DFT results

FeCoSn2 (P2/m, monoclinic); DFT (PBEsol); net moment 0.0 μB per atom
Y2Ge (Cmcm, orthorhombic); DFT (r2SCAN); net moment 0.0 μB per atom
TiW3P4 (Pm, monoclinic); DFT (r2SCAN); net moment 0.0 μB per atom
Ti2AlSi3 (Amm2, orthorhombic); DFT (r2SCAN); net moment 0.0 μB per atom
Sr2CdBr6 (P21/c); r²SCAN+rVV10; net moment 0.0 μB per atom
PmS2 (P21/c); DFT (r2SCAN) (remark: 4f moments left out); net moment 0.0 μB per atom
Cu3TiO4 (P2/m); r²SCAN+U; net moment 0.0 μB per atom
Rb2NaGaF6 (Fm-3m); hybrid DFT (HSE06); net moment 0.0 μB per atom
Hf3Se2 (I4/mmm, tetragonal); optB86b-vdW; net moment 0.0 μB per atom
CsP3O8 (P-3); DFT (r2SCAN); net moment 0.0 μB per atom
ZrTe2 (P-3m1, trigonal); vdW-DF3-opt2; net moment 0.0 μB per atom
PbNbO3 (Imma, orthorhombic); DFT (r2SCAN); net moment 0.0 μB per atom
Cd4TeSe3 (R3m, rhombohedral); r²SCAN+rVV10; net moment 0.0 μB per atom
barite-type BaSeO4; r²SCAN+rVV10; net moment 0.0 μB per atom
Zr2CuAl5 (Pbam, orthorhombic); DFT (r2SCAN); net moment 0.0 μB per atom
Y4GaS3 (I4/mmm, tetragonal); DFT (r2SCAN); net moment 0.0 μB per atom